AuZn₄Zr (P6/mmm), (112̄0) biaxial strain, ε_∥ = +1.6%, ε_⊥ = 0; PET-MAD-S 1.6 (machine-learned potential); E_strain: 5.972 meV per atom; mean in-plane stress σ_∥ (positive = tensile): 3.649 GPa
L12 NbZn₃ (Pm3̄m); PET-OMAD-S (machine-learned potential); G_VRH: 70.91 GPa; Hill Young's modulus E_H: 180.8 GPa; second-order elastic constant C11: 205.2 GPa; second-order elastic constant C12: 98.13 GPa; second-order elastic constant C44: 85.60 GPa; Poisson's ratio from the Hill-averaged bulk and shear moduli: 0.275
TiS2 (Pca21); HISS+SOC; computed E_gap: 1.37 eV; vs observed: TiS2 (C6, P-3m1): optical gap 0.7 eV (298 K, Ti1+xS2, x near 0)
AgSnTi (F4̄3m); PET-OMat-S (machine-learned potential) (remark: not the ground state); heat of formation: 0.07 eV per atom